According to HSE06 hybrid DFT, Al3BC3 (P63/mmc) has a formation energy of -0.15 eV/atom.
According to r2SCAN meta-GGA, monoclinic Hf2TiC2 (C2/m) has a formation energy of -0.88 eV/atom.
According to r²SCAN+rVV10, orthorhombic MgB4 (Pnma) has a formation energy of -0.18 eV/atom. As measured, it has a formation enthalpy of -25.1 kcal/mol (298 K, high-temperature equilibrium).
At the r2SCAN meta-GGA level, orthorhombic KCu2NbSe4 (Ama2) shows a formation energy of -0.87 eV/atom.
At the r2SCAN meta-GGA level, Zr3InH2 (Ama2) shows a formation energy of -0.44 eV/atom.
At the GGA-PBEsol level, monoclinic Sc5Rh (C2/m) shows a formation energy of -0.31 eV/atom.
At the r2SCAN meta-GGA level, tetragonal Ti2Ta5 (I4/mmm) shows a formation energy of 0.04 eV/atom.
At the r²SCAN+U level, K3Ni2O4 (Cmcm) shows a formation energy of -1.33 eV/atom.